* hydroxylated monoclinic ZrO2(-111), with 4.5 bridging OH per nm², surface Zr atom (bonded to 6 O, and to O of the adsorbate; 1.6 Å below the adsorbate-free surface's top heavy atom) beside reacted MeSO3H (split into CH3O3S (on Zr) and H (on O)), coverage 0.75 per nm²: PBEsol ΔSCF on r²SCAN+rVV10 geometries (remark: its lab check passed, but had no case like this; its calibration, in a metal, may not carry over; other products may be lower; less sure for a transition metal in a compound) Zr 3d5/2 binding energy (referenced to the vacuum level of the adsorbate-free surface, calibrated to one measured line) 185.58 eV